First-principles data

- wurtzite ZnO (P63mc), (10-10) surface, 11.4 Å film: PBEsol computed band gap 0.85 eV [experiment: bulk ZnO (wurtzite, P63mc): band gap = 3.2 eV]
- (1 1 0)-oriented zinc-blende gallium monophosphide surface, film 9.6 angstroms in thickness: PBEsol+D3(BJ) computed band gap 0.83 eV [experiment: bulk GaP (sphalerite, F-43m): band gap = 2.24 eV (298 K)]